DFT results

Within DFT-PBEsol, a neutral Pd vacancy (site 2 of 4) in Y3Pd8Cu (Cm) (36-atom cell) is found to have an electronic density of states near the Fermi level (within about 0.4 eV) of 0.512 states/eV per atom.
PdAl₅ (I4/mcm) was studied in mBEEF, where its electronic density of states near the Fermi level (within about 0.4 eV) equals 0.252 states/eV per atom.
Within DFT-PBEsol, Sb substituting for Co in TaCo2Al (Fm-3m) (1 in 16) is found to have an electronic density of states near the Fermi level (within about 0.4 eV) of 0.664 states/eV per atom, a spin polarization near E_F of -23.84 %, a net spin magnetisation per cell of 13.26 μB and a maximum spin magnetic moment on a single atom of 0.965 μB.
Zn incorporated on the Al sublattice (Zn_{Al}) in Mg₄Pt₅Al (P4/mmm) (site fraction 1/4) was studied in HISS, where its electronic density of states near the Fermi level (within about 0.4 eV) equals 0.190 states/eV per atom.